Calculated properties

Compound  System  Theory  Remark  Result
otherwise H-terminated Si(001)-(2×1) with rebonded SB steps  reaction SbH3(g) → SbH2* + H* (dissociative adsorption) at two neighbouring rebonded atoms at a step's foot (bare Si and bare Si), 4.73 nm² cell  r2SCAN+rVV10  this method missed its lab check on barriers; no saddle was found  forward barrier from the beginning of the reaction path 0.00 eV
α-quartz SiO2(0001) with a geminal silanol density of 9.7 nm⁻²  etch step (*O)2SiF2 + Cl2(g) → (*O)SiClF2 + *OCl (Cl2 breaking the Si-O back bond), 1.44 nm² cell  HSE06-D3(BJ)//r2SCAN+rVV10  r2SCAN+rVV10 missed its lab check on barriers; a lower path may exist  activation barrier relative to the adsorbed reactants 3.03 eV; saddle-point energy relative to the separated-reactant asymptote 2.71 eV; overall forward barrier (maximum energy rise between any two states in reaction order) 3.03 eV